Task: estimate the MACE-MPA-0 (machine-learned potential) result for Mg4SrS2O3 (space group Cm, no. 8) (remark: doubtful: the cell and its end members may not have kept one structure).
Answer: mixing enthalpy with respect to C2/m SrMg4S5 and C2/m SrMg4O5 90.71 meV/atom